Simulation summary

Crystal; Symmetry; Method; Zr-site Vzz [×10²¹ V/m²]; Electric field gradient asymmetry η at the zirconium nucleus; Zr quadrupolar coupling magnitude [MHz]; Highest Zr NQR frequency [MHz]
Lu5Zr3Ni16As12; P-62m, no. 189; r²SCAN; -4.14; 0.55; 17.6; 5.02